Calculated properties

Calculations on CaClI (C2/m) with DSH yield a calculated band-gap energy of 6.8 eV.
With SOGGA11-X, we obtain for CCl2F3I (Cmce) (-2.4% uniaxial deformation along [001]) a calculated smallest valence-to-conduction band gap at the same k-point of 5.439 eV.
With r²SCAN, we obtain for Ti8NiCd3 (P4/mmm) an average volume per atom of 17 Å3/atom.
Calculations on VPtSe2Te2 (P-3m1) (keeping the TaPtSe2Te2 lattice) with r2SCAN+rVV10 yield an average nearest-neighbor distance ⟨dNN⟩ of 2.619 Å and an average nearest-neighbor distance at the 6-coordinate V site of 2.726 Å.
Calculations on ZrTaNb6 (Amm2) (+2.4% shear strain between [001] and [010]) with HSE yield a calculated band-gap energy of 0.0 eV.
With GGA-PBEsol, we obtain for ScNi (Pm-3m) (remark: without LO-TO splitting) a maximum zone-center phonon frequency (no LO-TO splitting) of 199 1/cm.
With HSE12s, we obtain for CaYLi2Pb2 (P-3m1) (keeping the CaYLi2Sn2 lattice) a calculated band-gap energy of 0.0 eV.
With r²SCAN, we obtain for Cs2SiCl5Br (I4mm) a Debye temperature from elastic constants of 149.2 K.